Calculated properties

[Cu(NH3)3(OH)]+ in water, square planar, doublet
functional: ωB97M-V/SMD//B3LYP-D4 with no outer waters
lowest Wiberg bond order from Cu to ammonia: 0.22
highest Wiberg bond order from Cu to ammonia: 0.24
bond order between copper and coordinated OH⁻ from Wiberg analysis: 0.30